DFT results

compound  case  method  remark  position of the reacted slab's lowest empty electronic state relative to E_vac after release of any product gas [eV]
amorphous SiO2 with 4.1 OH per nm²  reaction O-H* + O-Sn(OMe)3* → (O)2Sn(OMe)2* + MeOH (later ligand exchange; following O-H* + Sn(OMe)4 → O-Sn(OMe)3* + MeOH; the grafted Sn is bonded to one O and one OH of the surface), 1.45 nm² cell  HSE06-D3(BJ)//r2SCAN+rVV10  one patch of a glass that a learned potential made  -2.43